r²SCAN gives Ta at the Σ11 (113) symmetric tilt boundary about [11̄0] in fcc Cu (replacing Cu, 1.18 solute atoms per nm²) a shortest Ta-Cu distance of 2.59 Å, a Bader charge of the Ta solute of 1.20 e and an expansion normal to the boundary, relative to the clean one of 0.08 Å.